First-principles data

formula; symmetry; system; functional; remark; result
KCd4As3; R-3m; -; r²SCAN; -; density of states within about 0.2 eV of the Fermi level 0.029 states/eV per atom
Hg5SeTe4; Cm; +1% biaxial strain in the (001) plane, other dimensions held; PBEsol; -; "mean distance to the nearest neighbour 2.776 Å; shortest distance from Hg to its first shell of neighbours 2.684 Å; longest distance from Hg to its first shell of neighbours 2.846 Å"
ScTi4TaGa8; C2/m; -2% uniaxial strain along [001]; WC; -; density of states within about 0.4 eV of the Fermi level 0.674 states/eV per atom
ThHg2; P63/mmc; -; LAK; -; density of states within about 0.2 eV of the Fermi level 0.271 states/eV per atom
In3GaP4; Amm2; C2 order; HSEsol; doubtful: it includes the strain energy of another functional's geometry; energy relative to the Amm2 order -0.023 meV/atom
TaWC2; Pmm2; -; PBEsol; -; "density of states within about 0.2 eV of the Fermi level 0.616 states/eV per atom; mean Fermi velocity 3.679 10⁵ m/s"
GeWSe4; P2/m; -; rev-vdW-DF2; -; volume 22.5 Å³/atom
1T-HfS2; P-3m1; -; PBEsol; -; computed smallest direct gap 1.704 eV
rorisite (CaFCl); -; ε_biax = +2.4% in the (100) plane; r²SCAN; -; "energy relative to the unstrained cell 5.297 meV/atom; mean in-plane stress, positive in tension 2.249 GPa"
Mg3Zn5O8; Cm; -2.25% biaxial strain in the (100) plane, other dimensions held; LDA; -; mean electron effective mass 0.23 m_e
Bi3SbS3Te3; R3m; -; SevenNet-0+D3(BJ) (machine-learned potential); -; formation energy -0.31 eV/atom
Hf4ZrW3C8; Cm; -2.4% biaxial strain in the (001) plane; PBEsol; -; volume 11.1 Å³/atom
K2TaNbO6; P4/mmm; -; LDA; -; "lattice constant a 3.953 Å; lattice constant c 7.906 Å; density 6.024 g/cm³; mean distance to the nearest neighbour 2.139 Å"
AuNiSe2; Amm2; under 6 GPa; PBEsol; -; volume 19.1 Å³/atom
C3Si; P-4m2; ε_biax = -2% in the (001) plane; rSCAN; -; volume 7.7 Å³/atom
Ga2ScB3As6; P3m1; -; rev-vdW-DF2; -; density of states within about 0.4 eV of the Fermi level 0.486 states/eV per atom